We ran HSE06 hybrid DFT on V_O–F complex near the a-SiO2/a-InGaZnO4 interface (0.8 Å from interface 1 on the amorphous InGaZnO4 side) (remark: one site in one model; a lower structure may be missing; not checked against measurements) and found that its E_B, positive when bound, relative to interstitial F 3.8 Å deep in amorphous SiO2, E_F at the centre of the amorphous InGaZnO4 gap is 2.86 eV and its binding energy (positive if bound) relative to interstitial F 3.8 Å into the amorphous SiO2, Fermi level at the CBM of amorphous InGaZnO4 is 2.86 eV.